Simulation summary

optB88-vdW//rev-vdW-DF2 run on H2O* scission to OH* + H* on Si-terminated PtSi (011) (axis convention b < a < c) precovered by 7.6 O nm⁻², slab area 1.58 × 10⁻¹⁴ cm² per cell (remark: the same calculation in rev-vdW-DF2 missed its lab check on clean surfaces' barriers; the layer has a lower arrangement that the search missed; the surface itself rearranges; counts from the reactant's rearranged layer; may include a further rebuilding of the surface; any barrier to entering the layer is left out) finished: E_TS − E(gas-phase reactant) = -0.34 eV